Computed values

[scalar-relativistic r2SCAN] an isolated pair of neutral Kr and Sb atoms, lowest electronic state found: highest occupied orbital energy (3.5 Å apart) = -5.54 eV, highest occupied orbital energy (3.75 Å apart) = -5.67 eV
[scalar-relativistic r2SCAN] titanium–selenium neutral-atom pair in isolation, lowest-energy electronic state found: highest occupied orbital energy (0.25 Å apart) = -4.87 eV, highest occupied orbital energy (0.3 Å apart) = -4.48 eV, highest occupied orbital energy (0.35 Å apart) = -4.32 eV, highest occupied orbital energy (0.4 Å apart) = -6.25 eV, highest occupied orbital energy (0.45 Å apart) = -5.26 eV, highest occupied orbital energy (0.5 Å apart) = -4.94 eV
[scalar-relativistic r2SCAN] rhodium–barium neutral-atom pair in isolation, lowest-energy electronic state found: highest occupied orbital energy (0.35 Å apart) = -4.98 eV, highest occupied orbital energy (0.4 Å apart) = -4.79 eV, highest occupied orbital energy (0.45 Å apart) = -4.14 eV, highest occupied orbital energy (0.5 Å apart) = -3.80 eV, highest occupied orbital energy (0.6 Å apart) = -5.50 eV, highest occupied orbital energy (0.7 Å apart) = -3.27 eV
[scalar-relativistic r2SCAN] an isolated pair of neutral Be and Cd atoms, lowest electronic state found: highest occupied orbital energy (2.6 Å apart) = -4.69 eV
[scalar-relativistic r2SCAN] an isolated pair of neutral H and Fe atoms, lowest electronic state found: highest occupied orbital energy (1.2 Å apart) = -4.17 eV, highest occupied orbital energy (1.3 Å apart) = -4.15 eV
[scalar-relativistic r2SCAN] lithium–ruthenium neutral-atom pair in isolation, lowest-energy electronic state found: highest occupied orbital energy (0.35 Å apart) = -4.15 eV, highest occupied orbital energy (0.4 Å apart) = -3.78 eV, highest occupied orbital energy (0.45 Å apart) = -5.40 eV, highest occupied orbital energy (0.5 Å apart) = -5.54 eV, highest occupied orbital energy (0.6 Å apart) = -5.70 eV, highest occupied orbital energy (0.7 Å apart) = -5.47 eV
[scalar-relativistic r2SCAN] an isolated pair of neutral Ar and Fe atoms, lowest electronic state found: highest occupied orbital energy (3 Å apart) = -4.21 eV
[scalar-relativistic r2SCAN] an isolated pair of neutral P and In atoms, lowest electronic state found: highest occupied orbital energy (0.25 Å apart) = -7.60 eV, highest occupied orbital energy (0.3 Å apart) = -7.47 eV, highest occupied orbital energy (0.35 Å apart) = -5.07 eV, highest occupied orbital energy (0.4 Å apart) = -1.83 eV, highest occupied orbital energy (0.45 Å apart) = -1.43 eV, highest occupied orbital energy (0.5 Å apart) = -1.78 eV